Calculated properties

| formula | space group | case | method | remark | result |
|---|---|---|---|---|---|
| Al₃NPAs | P3m1 | Te on the P site, 1-in-4 replacement | DFT (LDA) | doubtful | net spin moment of the cell 0.006 μB; largest spin moment on one atom 0.002 μB |
| iron trigallide | P4₂/mnm | Ge on the Ga site (3-fold site), dopant: Ge, 8.33% | DFT-PBE | - | net spin moment of the cell 0.985 μB; largest spin moment on one atom 0.311 μB |
| Mg4S3Te | P3m1 | Sb substituting for Te, 1 in 4 | LAK | doubtful: the moment doesn't fit the electron count, so bands are partly filled on this k-mesh | net spin moment of the cell 0.778 μB; largest spin moment on one atom 0.224 μB |
| Al5As4Sb | R3m | Hg substituting for Al (site 1 of 5), 1 in 20 | DFT (LDA) | doubtful | net spin moment of the cell 0.000 μB; largest spin moment on one atom 0.000 μB |
| CrF2 | P21/c | O substituting for F, under -1.2% of biaxial strain in the (100) plane, 12.5% O | DFT-PBE | - | net spin moment of the cell 15 μB; largest spin moment on one atom 4.008 μB |
| ZrNI | R-3m | neutral Zr vacancy, 24-atom cell | DFT (LDA) | doubtful: the moment doesn't fit the electron count, so bands are partly filled on this k-mesh | net spin moment of the cell 1.412 μB; largest spin moment on one atom 0.348 μB |
| hexagonal lanthanum chloride | - | neutral Cl vacancy defect, cell size N_atoms = 24 | DFT-PBE | - | net spin moment of the cell 0.998 μB; largest spin moment on one atom 0.158 μB |
| YSeH | P6̄m2 | Bi on the Se site, 1-in-8 replacement | DFT-PBE | - | net spin moment of the cell 0.927 μB; largest spin moment on one atom 0.279 μB |
| tetragonal hafnium oxide | - | neutral Hf vacancy defect, cell size N_atoms = 24 | DFT (LDA) | - | net spin moment of the cell 4 μB; largest spin moment on one atom 0.582 μB |
| spinel cadmium indate | - | Au on the Cd site, 1-in-4 replacement | DFT-PBE | - | net spin moment of the cell 1.04 μB; largest spin moment on one atom 0.458 μB |
| ordered CdS₀.₅Se₀.₅ | R3m | As on the Se site, +0.5% biaxial strain in the (0001) plane (cubic {111}), 14.3% As substitution | DFT-PBEsol | doubtful: the moment doesn't fit the electron count, so bands are partly filled on this k-mesh | net spin moment of the cell 0.740 μB; largest spin moment on one atom 0.139 μB |
| ordered Hf₀.₅Zr₀.₅S₂ | P3̄m1 | neutral interstitial Hf, cell size N_atoms = 36 | DFT-PBE | - | net spin moment of the cell 0.000 μB; largest spin moment on one atom 0.000 μB |
| ordered Zr₀.₂₅Ti₀.₇₅O₂ | Pm | Nb on the Ti site (site 3 of 3), 1-in-6 replacement | DFT-PBE | doubtful: the moment doesn't fit the electron count, so bands are partly filled on this k-mesh | net spin moment of the cell 0.558 μB; largest spin moment on one atom 0.194 μB |
| Zn₃SSe₂ | P3m1 | As on the S site, 1-in-4 replacement | DFT-PBEsol | doubtful | net spin moment of the cell 0.261 μB; largest spin moment on one atom 0.044 μB |
| V₃Ga₃N₈ | Pm | Si on the N site (site 3 of 8), 1-in-16 replacement | DFT-PBEsol | - | net spin moment of the cell 3 μB |
| ordered In₀.₅Ga₀.₅S₀.₂₅Se₀.₇₅ | P3m1 | Zn on the Ga site (site 2 of 2), 1-in-8 replacement | PBE+D3(BJ) | doubtful: the moment doesn't fit the electron count, so bands are partly filled on this k-mesh | net spin moment of the cell 0.555 μB; largest spin moment on one atom 0.031 μB |
| ferroelectric LiTaO3 | R3c | Hg substituting for Li, 1 in 14 | DFT-PBEsol | - | net spin moment of the cell 1 μB; largest spin moment on one atom 0.393 μB |
| stishovite (SiO2) | P42/mnm | neutral Si vacancy, 48-atom cell | DFT (r2SCAN) | doubtful | net spin moment of the cell 3.926 μB |
| Bi2Al4O9 | Pbam | Cd substituting for Bi, 1 in 4 | DFT-PBEsol | doubtful: the moment doesn't fit the electron count, so bands are partly filled on this k-mesh | net spin moment of the cell 0.879 μB; largest spin moment on one atom 0.153 μB |
| MgV2O6 | Amm2 | N substituting for O (1-fold site), 1 in 24 | DFT (r2SCAN) | - | net spin moment of the cell 1 μB; largest spin moment on one atom 0.519 μB |
| InAl2P3 | Imm2 | neutral Al-on-P antisite (next to 2 Al and 2 In), 30-atom cell | DFT-PBEsol | doubtful: the moment doesn't fit the electron count, so bands are partly filled on this k-mesh | net spin moment of the cell 0.666 μB; largest spin moment on one atom 0.052 μB |
| boron nitride | P6̄m2 | C on the N site (site 2 of 2), 1-in-18 replacement | DFT (LDA) | - | net spin moment of the cell 1 μB; largest spin moment on one atom 0.508 μB |
| hexagonal Li3P | P63/mmc | Cd substituting for Li (9-fold site), under +2% of biaxial strain in the (0001) plane, 1 in 54 | DFT-PBEsol | doubtful | net spin moment of the cell 0.250 μB; largest spin moment on one atom 0.014 μB |
| ordered Ge₀.₅Si₀.₅O₂ | C222₁ | In on the Ge site, 1-in-4 replacement | DFT (r2SCAN) | - | net spin moment of the cell 1 μB; largest spin moment on one atom 0.184 μB |
| alpha-PbO2-type germanium dioxide | Pbcn | Ag on the Ge site, dopant: Ag, 12.5% | DFT-PBEsol | - | net spin moment of the cell 1 μB; largest spin moment on one atom 0.359 μB |
| MoSi2-type Al₂Fe | I4/mmm | Ag on the Fe site, dopant: Ag, 11.1% | DFT-PBE | - | net spin moment of the cell 0.969 μB; largest spin moment on one atom 0.351 μB |
| CuPt-ordered InAlP2 | R3m | Sn substituting for P (next to 3 Al and 1 In), 1 in 14 | DFT-PBEsol | doubtful: the moment doesn't fit the electron count, so bands are partly filled on this k-mesh | net spin moment of the cell 0.778 μB; largest spin moment on one atom 0.087 μB |
| Ge4Si | C2/m | neutral Ge vacancy (site 1 of 4), 30-atom cell | DFT-PBEsol | doubtful | net spin moment of the cell 0.192 μB; largest spin moment on one atom 0.018 μB |
| rock-salt barium sulfide | - | La on the Ba site, dopant: La, 6.25% | DFT (LDA) | doubtful | net spin moment of the cell 0.000 μB; largest spin moment on one atom 0.000 μB |
| AlIn₆As₇ | P1 | Ti on the In site (site 2 of 6), 1-in-12 replacement | DFT-PBEsol | doubtful: the moment doesn't fit the electron count, so bands are partly filled on this k-mesh | net spin moment of the cell 0.889 μB; largest spin moment on one atom 0.621 μB |
| antifluorite Li2Se | Fm-3m | As substituting for Se, 1 in 16 | DFT (LDA) | - | net spin moment of the cell 1 μB; largest spin moment on one atom 0.267 μB |
| strontium hydride | Fm3̄m | neutral H vacancy defect, cell size N_atoms = 24 | PBE+D3 | doubtful | net spin moment of the cell 0.181 μB; largest spin moment on one atom 0.019 μB |